tetragonal Sr-Sn-Pb compound SrSnPb2 [No. 123] (at 0.5 GPa) was studied in DFT-PBEsol, where its computed bandgap energy equals 0.00 eV. hexagonal zirconium rhenium selenide ZrReSe4 [No. 187] (+1.6% uniaxial strain along [11-20]) was studied in rev-vdW-DF2, where its computed bandgap energy equals 0.00 eV. monoclinic scandium indium aluminum nitride ScInAlN3 [No. 12] (-2.4% biaxial strain in the (100) plane) was studied in WC, where its computed bandgap energy equals 2.18 eV. MgSc2Ga2 [P4/mbm] (+1.5% biaxial strain in the (001) plane) was studied in DFT (LDA), where its computed bandgap energy equals 0.00 eV. Within DFT-PBE, orthorhombic ordered PbS0.2Se0.8 [No. 71] (+3.6% uniaxial strain along [001], other dimensions held) is found to have a computed bandgap energy of 0.39 eV. monoclinic In3AlGa2S3Se3 [No. 8] was studied in DFT-r2SCAN, where its computed bandgap energy equals 1.28 eV. hexagonal Ba2Ag2CTe [No. 187] (on the lattice of Ba2Ag2CSe) was studied in LAK, where its computed bandgap energy equals 0.19 eV. Within GW (G0W0@PBE), tetragonal ordered Sc0.8In0.2N [No. 87] is found to have a computed bandgap energy of 1.95 eV. cubic ordered BaZr0.5Hf0.5O3 [No. 225] was studied in SCAN, where its computed bandgap energy equals 3.78 eV. In the lab, unstrained MgSiO3 (enstatite, Pbca) shows a band gap of 8.8 eV (300 K, normal-incidence specular reflectance). Within vdW-DF-cx, high-temperature clinoenstatite (magnesium metasilicate) (+0.5% biaxial strain in the (010) plane) is found to have a computed bandgap energy of 4.51 eV. Within HSE03, ZnSnPbCl6 [P312] (on the lattice of CdSnPbCl6) is found to have a computed bandgap energy of 2.35 eV. Experiment gives LiNbO3 (trigonal, R3c) a band gap of 4.2 eV (single crystal). Within r2SCANh, LiNbO3 [P21/c] is found to have a computed bandgap energy of 4.66 eV.